According to DFT-PBEsol, a (001)-oriented slab of VNi₂ (thickness ≈ 8 Å, Pt substituted for the outermost Ni) has a density of states within about 0.2 eV of the Fermi energy of 1.074 states/eV per atom.

According to DFT-PBE, the (100) surface of FeCoN [Pmn21] (7.0 Å film) has a density of states within about 0.2 eV of the Fermi energy of 1.044 states/eV per atom, a spin polarisation near the Fermi level of -39.69 % and a highest spin magnetic moment among all atomic sites of 2.374 μB.

According to optB88-vdW, ordered Ta₀.₅Nb₀.₅S₂ [P2/m] has a density of states within about 0.2 eV of the Fermi energy of 0.529 states/eV per atom.

At the r²SCAN+SOC level, the (010) face of ZrPtGe₂ [Pmn2₁] (d_slab = 18.6 Å) shows a density of states within about 0.2 eV of the Fermi energy of 0.398 states/eV per atom.

According to PW91, the (100) surface of Mg3RuC4 [Immm] (8.5 Å film) has a density of states within about 0.2 eV of the Fermi energy of 0.370 states/eV per atom.

At the revPBE level, ZrN [P63/mmc] shows a density of states within about 0.2 eV of the Fermi energy of 0.275 states/eV per atom.

At the DFT-PBE level, the (001) surface of FeB-type MnB [Pnma] (8.2 Å film) shows a density of states within about 0.2 eV of the Fermi energy of 0.652 states/eV per atom, a spin polarisation near the Fermi level of 30.71 % and a highest spin magnetic moment among all atomic sites of 2.389 μB.

At the DFT-PBE level, the (100) face of MnP-type PdSn (d_slab = 12.3 Å) shows a density of states within about 0.2 eV of the Fermi energy of 0.410 states/eV per atom.

According to DFT-PBEsol, the (100) surface of WMo [Cmmm] (9.4 Å film) has a density of states within about 0.2 eV of the Fermi energy of 1.008 states/eV per atom.

At the DFT (LDA) level, the (110) surface of AlSb [Cmcm] (16.7 Å film) shows a density of states within about 0.2 eV of the Fermi energy of 0.407 states/eV per atom.

According to DFT-PBE, Fe2GaN3 [Imm2] has a density of states within about 0.2 eV of the Fermi energy of 0.563 states/eV per atom.

According to DFT-PBE, the (001) face of Zr₂TiC₃ [Immm] (d_slab = 4.9 Å) has a density of states within about 0.2 eV of the Fermi energy of 0.452 states/eV per atom.